First-principles data

When the (10-10) surface of Rb2NaP (space group P63/mmc) (9.1 Å film) is calculated with GGA-PBEsol, the surface formation energy is 0.35 J/m². We ran DFT-LDA on the (110) Ti<sub>2</sub>CrRh surface (space group P4/mmm) (slab thickness = 6.4 Å) (remark: doubtful) and found that its surface formation energy is 2.83 J/m². We ran r2SCAN meta-GGA on the (110) surface of SmH2 (space group Fm-3m) (9.6 Å film) and found that its surface formation energy is 0.77 J/m². When the (100) ordered In<sub>0.8</sub>Ga<sub>0.2</sub>Te<sub>0.8</sub>Se<sub>0.2</sub> surface (space group Imm2) (slab thickness = 4.3 Å) is calculated with r2SCAN meta-GGA, the surface formation energy is 0.26 J/m².